First-principles data

compound	case	functional	remark	undoped-host L-valley offset EL − Ec [eV]	doping-induced change in the conduction valley offset EL − Ec [eV]
heavily doped ZnTe (F-43m) with 1.56% substitution of Te by Br ([Br] = 2.8×10²⁰ cm⁻³)	neutral dopant repeated periodically, cell clamped at the dopant-free r2SCAN+rVV10 lattice, SO coupling ignored	TASK on r2SCAN geometries	not checked against measurements	0.262	0.132